Calculated properties

Crystal	Case	Functional	Remark	¹⁷O quadrupolar coupling constant C_Q [MHz]	Quadrupolar asymmetry parameter η_Q
In-Zn-O in the amorphous phase (In:Zn at. ratio 1:5)	O atom (bonded to 4 Zn; 2.95 Å from the defect) at an O vacancy holding one H (charge +1; as H on metal; the missing O was bonded to 4 Zn; nearest metals Zn at 1.9 Å, Zn at 2.0 Å, Zn at 2.1 Å, Zn at 2.1 Å and Zn at 3.5 Å)	DFT-r2SCAN	such values missed their lab check; a learned potential made the glass	2.27	0.67